Computed values

[HSE06 on r2SCAN geometries] amorphous InGaZnO4 (cooled at 270 K/ps), Zn atom (bonded to 4 O at 1.93 to 2.07 Å), defect-free, quenched sample 1 (remark: such values missed their lab check; a learned potential made the glass): nuclear quadrupole coupling constant C_Q of ⁶⁷Zn = 21.2 MHz
[LAK on r2SCAN geometries] a-In–Ga–Zn–O with cation ratio In:Ga:Zn = 3:1:2, Zn atom (bonded to 4 O; 3.69 Å from the defect) at an O vacancy holding one H (charge +1; as H on metal; the missing O was bonded to 4 In; nearest metals In at 2.1 Å, In at 2.3 Å, In at 2.3 Å, In at 2.5 Å and Ga at 3.5 Å) (remark: such values missed their lab check; a learned potential made the glass; the sign means little, as η is near 1): nuclear quadrupole coupling constant C_Q of ⁶⁷Zn = 17.1 MHz
[r²SCAN] amorphous In-Zn-O with In:Zn = 1:3, Zn atom (bonded to 4 O; 3.48 Å from the defect) at an O vacancy holding one H (charge -1; as H on metal; the missing O was bonded to 1 In and 3 Zn; nearest metals In at 1.4 Å, Zn at 1.8 Å, Zn at 2.1 Å, Zn at 2.7 Å and Zn at 3.3 Å) (remark: such values missed their lab check; a learned potential made the glass; it may ionize in a larger cell; metals trap two of the electrons, and in HSE06 such forms are almost never as stable as charge +1; the sign means little, as η is near 1): nuclear quadrupole coupling constant C_Q of ⁶⁷Zn = -27.7 MHz, EFG asymmetry parameter η = 0.91
[LAK on r2SCAN geometries] amorphous Ga-Zn oxide (Ga:Zn = 1:1), Zn atom (neighbours O at 1.92, 1.95 and 1.96 Å; H at 1.63 Å; nearest metal Zn at 2.99 Å; 1.63 Å from the defect) at an O vacancy holding two H (charge +2; as one H on metal and a hydroxyl; the missing O was bonded to 2 Ga and 1 Zn; nearest metals Ga at 1.7 Å, Ga at 2.1 Å, Zn at 2.2 Å, Zn at 3.3 Å and Zn at 3.5 Å) (remark: such values missed their lab check; a learned potential made the glass): nuclear quadrupole coupling constant C_Q of ⁶⁷Zn = 19.7 MHz, EFG asymmetry parameter η = 0.70